Simulation summary

With r2SCAN, we obtain for FeMnNb4Ta4 [Cmmm] a D(E) averaged from about 0.4 eV below to about 0.4 eV above EF of 0.765 states/eV per atom and a maximum zone-centre vibrational frequency of the computational cell of 263.3 cm^-1.
Calculations on Al2C4NbTi5 [P3m1] with HSE06 yield a D(E) averaged from about 0.4 eV below to about 0.4 eV above EF of 0.251 states/eV per atom.